1. ZrGa$_2$Al (1 0 0) surface (space group I$\bar{4}$m2, no. 119), 3.9 Å thick film: MS-B86bl (remark: doubtful: it includes the strain energy of another functional's geometry) surface energy 1.63 J/m2
2. Ba$_5$Ta$_3$NbO$_{15}$ (space group P3m1, no. 156): r2SCAN mean electron effective mass 0.91 m_e
3. Ca$_2$PtGe$_2$ (space group C2/m, no. 12): PBEsol density of states within about 0.4 eV of the Fermi level 0.426 states/eV per atom
4. CaLa$_2$Zn (space group Immm, no. 71): HSE06 (remark: doubtful: it includes the strain energy of another functional's geometry) formation energy -0.10 eV/atom
5. Co2Pt3Cu7 (space group Cmmm): r2SCAN density 12.59 g/cm³, mean distance to the nearest neighbour 2.559 Å, lattice constant a 5.343 Å, lattice constant b 15.59 Å, lattice constant c 3.636 Å, mean distance from Co to its 12 nearest neighbours 2.631 Å
6. RuIr$_2$Co$_2$, slab cut parallel to the (0001) plane, roughly 10 angstroms thick, using the ordered phase's crystallographic axes, outermost iridium atoms replaced by silver: r2SCAN net magnetic moment 0.83 μB/atom
7. AgInSe$_2$ (11$\bar{2}$0) surface (space group R$\bar{3}$m, no. 166), 7.9 Å thick film: HSE06 calculated smallest direct gap 3.160 eV; vs measured: bulk AgInSe2 (chalcopyrite, I-42d): band gap 1.24 eV (300 K)
8. VMoSi (10$\bar{1}$0) surface (space group P$\bar{6}$2m, no. 189), 23.0 Å thick film: PBEsol surface energy 2.79 J/m2
9. CuSnBi (space group F$\bar{4}$3m, no. 216), indium substitutional on tin, 1 out of 8: LDA (remark: doubtful: it includes the strain energy of another functional's geometry) substitution energy -0.27 eV
10. CdI$_2$ (space group R$\bar{3}$m, no. 166), 2D sheet, number of layers: 2: LDA hole mass (harmonic mean over directions) 0.591 m_e
11. Sc$_8$Bi$_3$AsTe$_4$ (space group R$\bar{3}$m, no. 166): LDA density of states within about 0.4 eV of the Fermi level 0.547 states/eV per atom
12. ordered W$_{0.5}$Mo$_{0.5}$S$_{1.5}$Se$_{0.5}$ (space group Cm, no. 8), 2D sheet, number of layers: 5: r2SCAN+D3(BJ) (remark: doubtful) work function 5.80 eV